1. the aqueous cleavage of the Si-Br bond of Si(SiH3)3-Br (a cluster model of silicon after a halogen's etch) by acid hydrolysis with H3O⁺, 2 further explicit waters, etchant at 1 mol/L, associative path: ωB97M-V/SMD//B3LYP-D4 (remark: this method missed its lab check; probably too high, as the hydronium must stay beside the bond) Gibbs energy of the reactant complex relative to the separated reactants (25 °C) 33.7 kJ/mol, Gibbs energy of the intermediate relative to the separated reactants (adduct, 25 °C) 56.1 kJ/mol, Gibbs energy of the product complex relative to the separated reactants (25 °C) 70.0 kJ/mol
2. Ta(NMe2)5 adsorbed on bare θ-TaN(0001), ending in Ta, coverage 1.12 per nm², reacted: split into TaC8H23N4 (on Ta), C2H6N (on Ta) and H (on Ta), 1 Ta-N and 1 C-H bonds opened: vdW-DF2 (remark: the same calculation in r2SCAN+rVV10 missed its lab check; the surface is metastable, as it has a lower form; other products may be lower) reactive adsorption energy from the gas (negative if exothermic) -2.26 eV